DFT results

compound	space group	system	method	theoretical energy gap [eV]
In2Ga2STeSe2	Pm	-	r2SCAN+D3(BJ)	0.97
beta-KrF2	P42/mnm	at 0.5 GPa	BEEF-vdW	2.65
Cu4Zn2Si2Se5S3	P1	-	PBE0	2.79
Ta2NbAsN2	Amm2	-	HSE06 hybrid DFT	0.00